We ran r2SCAN with HSE06 band edges on Co at the Mg position (CoMg) in 1:2 ordered perovskite Nb2MgBa3O9 (at the chemical potential limit most favorable to the defect) (remark: further charges may be stable) and found that its defect formation energy at the valence band maximum (q = 0) is -0.01 eV.
We ran r2SCAN with HSE06 band edges on Al on Ge's site in Ca4GeN4 (P21/c) (in the growth that favours it most) and found that its defect formation energy at the valence band maximum (q = 0) is 1.15 eV.
We ran r2SCAN with HSE06 band edges on W at the Nb position (WNb) in cubic double perovskite NbAlSr2O6 (at the chemical potential limit most favorable to the defect) (remark: further charges may be stable) and found that its defect formation energy at the valence band maximum (q = +1) is -3.30 eV, its defect formation energy at the valence band maximum (q = 0) is 0.48 eV, its defect formation energy at the valence band maximum (q = -1) is 4.66 eV and its defect formation energy at the valence band maximum (q = -2) is 9.36 eV.
When As on O's site in wurtzite ZnO (P63mc) (in the growth that favours it most) is calculated with r2SCAN with HSE06 band edges, the defect formation energy at the valence band maximum (q = +3) is -0.66 eV and the defect formation energy at the valence band maximum (q = +2) is 0.45 eV.
When interstitial F in SrTe2F10 (C2/c) (in the growth that favours it most) is calculated with r2SCAN+rVV10 with HSE06 band edges, the defect formation energy at the valence band maximum (q = +1) is -0.73 eV.
We ran r2SCAN with HSE06 band edges on Mg on Ga's site in K2LiGaF6 (Fm-3m) (in the growth that favours it most) (remark: further charges may be stable) and found that its defect formation energy at the valence band maximum (q = 0) is 0.22 eV.
We ran r2SCAN with HSE06 band edges on Sb on Ge's site in CdPtGeO5 (C2/c) (in equilibrium with the phases into which the crystal would decompose) (remark: further charges may be stable) and found that its defect formation energy at the valence band maximum (q = +1) is 1.26 eV.
When F at the O position (FO) in Hg2SrO2Cl2 (P21/c) (position 4e, fractional coordinates 0.33, 0.08, 1.0, with the crystal's decomposition phases as atomic reservoirs) is calculated with r2SCAN with HSE06 band edges, the defect formation energy at the valence band maximum (q = +1) is -0.55 eV.
We ran r2SCAN+rVV10 with HSE06 band edges on Mn at the Cd position (MnCd) in Cd8Te7Se (F-43m) (at (0.13, 0.13, 0.13), Wyckoff 16e, for the growth condition that minimizes the defect's E_f) and found that its defect formation energy at the valence band maximum (q = 0) is 0.35 eV.
We ran r2SCAN+rVV10 with HSE06 band edges on F at the O position (FO) in K3OI (Pm-3m) (at the chemical potential limit most favorable to the defect) (remark: further charges may be stable) and found that its defect formation energy at the valence band maximum (q = +1) is -1.49 eV and its defect formation energy at the valence band maximum (q = 0) is 0.81 eV.
We ran r2SCAN with HSE06 band edges on the W vacancy (VW) in double perovskite WMgSr2O6 (I4/m) (at the chemical potential limit most favorable to the defect) and found that its defect formation energy at the valence band maximum (q = +4) is 1.16 eV, its defect formation energy at the valence band maximum (q = +3) is 1.69 eV, its defect formation energy at the valence band maximum (q = +2) is 3.06 eV, its defect formation energy at the valence band maximum (q = +1) is 5.12 eV, its defect formation energy at the valence band maximum (q = -1) is 9.40 eV and its defect formation energy at the valence band maximum (q = -2) is 11.49 eV.
When N on O's site in Hf7ZrO16 (P1) (site 1a at 0.68 0.43 0.3, in the growth that favours it most) is calculated with r2SCAN with HSE06 band edges (remark: further charges may be stable), the defect formation energy at the valence band maximum (q = 0) is 2.49 eV and the defect formation energy at the valence band maximum (q = -1) is 4.08 eV.
We ran r2SCAN with HSE06 band edges on Ca at the Hf position (CaHf) in ferroelectric orthorhombic HfO2 (at the chemical potential limit most favorable to the defect) (remark: further charges may be stable) and found that its defect formation energy at the valence band maximum (q = 0) is 3.82 eV, its defect formation energy at the valence band maximum (q = -1) is 4.59 eV and its defect formation energy at the valence band maximum (q = -2) is 5.71 eV.
When La at the Ba position (LaBa) in ZnBa2N2 (I4/mmm) (at the chemical potential limit most favorable to the defect) is calculated with r2SCAN with HSE06 band edges (remark: further charges may be stable), the defect formation energy at the valence band maximum (q = +1) is -0.84 eV and the defect formation energy at the valence band maximum (q = 0) is 0.42 eV.
We ran r2SCAN with HSE06 band edges on a Nd interstitial (Nd_i) in NdSF (P4/nmm) (at the chemical potential limit most favorable to the defect) (remark: further charges may be stable) and found that its defect formation energy at the valence band maximum (q = +3) is -0.09 eV.
When La at the Ba position (LaBa) in monoclinic MgBa2Si2O7 (at the chemical potential limit most favorable to the defect) is calculated with r2SCAN with HSE06 band edges (remark: further charges may be stable), the defect formation energy at the valence band maximum (q = +1) is -3.69 eV.
When antisite O on the F sublattice (OF) in YOF (Pnma) (at the chemical potential limit most favorable to the defect) is calculated with r2SCAN with HSE06 band edges, the defect formation energy at the valence band maximum (q = 0) is 1.49 eV and the defect formation energy at the valence band maximum (q = -1) is 2.79 eV.
When interstitial H in monoclinic BaBiO3 (C2/m) (in the growth that favours it most) is calculated with r2SCAN with HSE06 band edges (remark: further charges may be stable), the defect formation energy at the valence band maximum (q = +1) is 0.24 eV.
When La at the Ba position (LaBa) in Y2BaSi2O7F2 (P-1) (at the chemical potential limit most favorable to the defect) is calculated with r2SCAN with HSE06 band edges, the defect formation energy at the valence band maximum (q = +1) is -3.95 eV, the defect formation energy at the valence band maximum (q = 0) is 1.60 eV, the defect formation energy at the valence band maximum (q = -1) is 7.82 eV, the defect formation energy at the valence band maximum (q = -2) is 14.09 eV and the defect formation energy at the valence band maximum (q = -3) is 20.97 eV.
We ran r2SCAN with HSE06 band edges on Gd on Zn's site in Zn3BeO4 (Pmn21) (site 2a at 0 0.15 0, in the growth that favours it most) (remark: further charges may be stable) and found that its defect formation energy at the valence band maximum (q = +1) is -1.54 eV and its defect formation energy at the valence band maximum (q = 0) is 1.89 eV.
We ran r2SCAN with HSE06 band edges on a Cd interstitial (Cd_i) in K2CdSe2O6 (R-3m) (at the chemical potential limit most favorable to the defect) (remark: further charges may be stable) and found that its defect formation energy at the valence band maximum (q = +2) is -1.75 eV.
When Cl on O's site in R-Nb2O5 (C2/m) (site 4i at 0.15 0 0.51, in the growth that favours it most) is calculated with r2SCAN with HSE06 band edges (remark: further charges may be stable), the defect formation energy at the valence band maximum (q = +1) is -1.93 eV.
We ran r2SCAN with HSE06 band edges on Sn on W's site in WO3 (P21/c) (in the growth that favours it most) and found that its defect formation energy at the valence band maximum (q = +2) is 1.81 eV, its defect formation energy at the valence band maximum (q = +1) is 2.85 eV, its defect formation energy at the valence band maximum (q = -1) is 5.09 eV and its defect formation energy at the valence band maximum (q = -2) is 6.25 eV.
We ran r2SCAN with HSE06 band edges on Mo on La's site in La6MoO12 (R-3) (in the growth that favours it most) (remark: further charges may be stable) and found that its defect formation energy at the valence band maximum (q = +1) is -1.11 eV.
When Co at the Nb position (CoNb) in Nb3AgO8 (Ibam) (8j site at (0.24, 0.23, 0), in equilibrium with the host's decomposition products) is calculated with r2SCAN with HSE06 band edges (remark: further charges may be stable), the defect formation energy at the valence band maximum (q = 0) is 2.76 eV, the defect formation energy at the valence band maximum (q = -1) is 3.58 eV, the defect formation energy at the valence band maximum (q = -2) is 4.72 eV and the defect formation energy at the valence band maximum (q = -3) is 6.67 eV.
When Cl at the O position (ClO) in InSiO3 (P-31m) (at the chemical potential limit most favorable to the defect) is calculated with r2SCAN with HSE06 band edges, the defect formation energy at the valence band maximum (q = +1) is -0.81 eV.
When Y at the Ba position (YBa) in TaLaBa2O6 (C2/m) (at the chemical potential limit most favorable to the defect) is calculated with r2SCAN with HSE06 band edges (remark: further charges may be stable), the defect formation energy at the valence band maximum (q = +1) is -1.77 eV, the defect formation energy at the valence band maximum (q = 0) is 2.90 eV and the defect formation energy at the valence band maximum (q = -1) is 8.52 eV.
When Ti at the Al position (TiAl) in dehydroxylated pyrophyllite (Al2Si4O11) (P-1) (at the chemical potential limit most favorable to the defect) is calculated with r2SCAN+rVV10 with HSE06 band edges, the defect formation energy at the valence band maximum (q = 0) is 0.49 eV.
When La on Ba's site in Ba4Nb2O9 (P63/m) (site 2b at 0 0 0, in the growth that favours it most) is calculated with r2SCAN with HSE06 band edges, the defect formation energy at the valence band maximum (q = +1) is -3.29 eV, the defect formation energy at the valence band maximum (q = 0) is 1.09 eV, the defect formation energy at the valence band maximum (q = -1) is 5.79 eV and the defect formation energy at the valence band maximum (q = -2) is 10.29 eV.
We ran r2SCAN with HSE06 band edges on antisite Nb on the Bi sublattice (NbBi) in Nb3Bi7O18 (P1) (lattice site 1a (0.62 0.8 0.62), growth environment most favourable for its incorporation) (remark: further charges may be stable) and found that its defect formation energy at the valence band maximum (q = +2) is -3.12 eV.
We ran r2SCAN with HSE06 band edges on a Si interstitial (Si_i) in Ca5Si2N6 (C2/m) (at the chemical potential limit most favorable to the defect) and found that its defect formation energy at the valence band maximum (q = +3) is -0.74 eV.
When Al vacancy in GaAlO3 (Pna21) (site 4a at 0.19 0.16 0.41, in the growth that favours it most) is calculated with r2SCAN with HSE06 band edges, the defect formation energy at the valence band maximum (q = +2) is 3.06 eV.